First-principles data

formula; case; theory; remark; isotropic aggregate bulk modulus, (K_V + K_R)/2 [GPa]; Hill average of the shear modulus, μ_H [GPa]
Pca2₁ Hf0.5Zr0.5O2 with Sr on 6.25% and Ta on 12.5% of the cation sites; relaxed lattice parameters and positions (zero stress), one Hf13Zr13Ta4Sr2O64 SQS, no configurational averaging; DFT-r2SCAN; not checked against measurements; 188; 94
Pca2₁ Hf0.5Zr0.5O2 with Sr on 3.12% and Ta on 6.25% of the cation sites; relaxed lattice parameters and positions (zero stress), one Zr15Hf14Ta2SrO64 SQS, no configurational averaging; DFT (LDA); not checked against measurements; 224; 111
monoclinic (P21/c) Hf0.25Zr0.75O2 with Si on 3.12% of the cation sites; stress-free, one quasi-random Zr24Hf7SiO64 cell; r2SCAN+rVV10; not checked against measurements; 202; 89
monoclinic (P21/c) HfO2 with Mg on 6.25% of the cation sites and W on 6.25% of the cation sites; stress-free, one quasi-random Hf28Mg2W2O64 cell; r2SCAN+rVV10; not checked against measurements; 182; 97
P21/c monoclinic ZrO2 with cation-site Sc (3.12%) and anion-site H (1.56%); relaxed lattice parameters and positions (zero stress), one Zr31ScO63H SQS, no configurational averaging; r2SCAN+rVV10; not checked against measurements; 177; 92
polar orthorhombic (Pca21) Hf0.25Zr0.75O2 with Ga on 6.25% of the cation sites and compensating vacancies on 1.56% of the O sites; stress-free, one quasi-random Zr23Hf7Ga2O63 cell; r2SCAN+rVV10; not checked against measurements; 202; 93
monoclinic P21/c ZrO2 co-doped with Sr (6.25%) and Nb (12.5%) on the cation sublattice; relaxed lattice parameters and positions (zero stress), one Zr26Nb4Sr2O64 SQS, no configurational averaging; r2SCAN+rVV10; not checked against measurements; 160; 88
polar orthorhombic (Pca21) ZrO2 with Al on 6.25% of the cation sites and Cl on 3.12% of the anion sites; stress-free, one quasi-random Zr30Al2O62Cl2 cell; DFT-HSE06; "not checked against measurements; uncertain, as one strain is very soft"; 159; 83
polar orthorhombic (Pca21) ZrO2 with Y on 3.12% of the cation sites and Cl on 1.56% of the anion sites; stress-free, one quasi-random Zr31YO63Cl cell; DFT-HSE06; not checked against measurements; 197; 104
Pca2₁ ZrO2 with Sc on 6.25% and W on 3.12% of the cation sites; relaxed lattice parameters and positions (zero stress), one Zr29Sc2WO64 SQS, no configurational averaging; DFT-r2SCAN; not checked against measurements; 189; 102
Y- and H-doped o-Hf0.5Zr0.5O2 (Pca2₁), Y on 6.25% of cation sites and H on 3.12% of anion sites; relaxed lattice parameters and positions (zero stress), one Hf15Zr15Y2O62H2 SQS, no configurational averaging; DFT-PBEsol; not checked against measurements; 208; 103
Ti-substituted Pca2₁ Hf0.75Zr0.25O2, 3.12% of cation sites; relaxed lattice parameters and positions (zero stress), one Hf23Zr8TiO64 SQS, no configurational averaging; DFT (LDA); not checked against measurements; 232; 117
Pca2₁ HfO2 with Sr on 6.25% and W on 6.25% of the cation sites; relaxed lattice parameters and positions (zero stress), one Hf28Sr2W2O64 SQS, no configurational averaging; r2SCAN+rVV10; not checked against measurements; 203; 106
tetragonal P42/nmc Hf0.5Zr0.5O2 with Tb substituting 6.25% of the cation sites and charge-compensating vacancies on 1.56% of the O sites; relaxed lattice parameters and positions (zero stress), one Hf15Zr15Tb2O63 SQS, no configurational averaging; r2SCAN+rVV10; not checked against measurements; 199; 70
polar orthorhombic (Pca21) HfO2 with Al on 3.12% of the cation sites, Sc on 3.12% of the cation sites and compensating vacancies on 1.56% of the O sites; stress-free, one quasi-random Hf30AlScO63 cell; r2SCAN+rVV10; not checked against measurements; 214; 111
Sc- and Cl-doped o-ZrO2 (Pca2₁), Sc on 6.25% of cation sites and Cl on 3.12% of anion sites; relaxed lattice parameters and positions (zero stress), one Zr30Sc2O62Cl2 SQS, no configurational averaging; DFT-HSE06; not checked against measurements; 184; 100
polar orthorhombic (Pca21) ZrO2 with Mg on 6.25% of the cation sites and W on 6.25% of the cation sites; stress-free, one quasi-random Zr28Mg2W2O64 cell; DFT-PBEsol; not checked against measurements; 189; 95
Pca2₁ HfO2 with Ba on 6.25% and Nb on 12.5% of the cation sites; relaxed lattice parameters and positions (zero stress), one Hf26Nb4Ba2O64 SQS, no configurational averaging; DFT (LDA); not checked against measurements; 208; 102
Pca2₁ ZrO2 with Ca on 3.12% and W on 3.12% of the cation sites; relaxed lattice parameters and positions (zero stress), one Zr30CaWO64 SQS, no configurational averaging; r2SCAN+rVV10; not checked against measurements; 198; 104